Calculated properties

## amorphous InGaZnO4, O atom (bonded to 3 In and 1 Zn; 3.98 Å from the defect) at interstitial H (charge +1; as a hydroxyl; nearest metals In at 2.6 Å, In at 2.7 Å, Ga at 3.0 Å, Ga at 3.0 Å and Zn at 3.4 Å)
LAK on r2SCAN geometries results
remark: such values missed their lab check; a learned potential made the glass
quadrupole coupling C_Q of ¹⁷O: -2.16 MHz